W3Se3S2Te (Cm)
functional: LC-ωPBE
remark: doubtful: it includes the strain energy of another functional's geometry
mixing energy relative to W3S5Te and W3Se5Te in the Cm structure: 8.155 meV atom⁻¹

W3SeS4Te (Cm, No. 8)
functional: LC-ωPBE
remark: doubtful: it includes the strain energy of another functional's geometry
mixing energy relative to W3S5Te and W3Se5Te in the Cm structure: -4.183 meV atom⁻¹